| formula | case | functional | quadrupole coupling eQVzz/h of ¹¹B [MHz] | field-gradient asymmetry η | net spin on the atom (in its Voronoi cell) [electrons] | net s spin on the atom (in its PAW sphere) [electrons] | net p spin on the atom (in its PAW sphere) [electrons] |
|---|---|---|---|---|---|---|---|
| h-BN | aluminum–boron complex (Al_B–B_N), at the measured lattice, charge -1, spin 1/2, about Cs symmetry, nucleus: B with 3 N at 1.53 to 1.59 Å and 1 B at 1.82 Å, 1.82 Å from the atom with the most spin | HSE06 | 0.69 | 0.25 | 0.005 | -0.003 | -0.006 |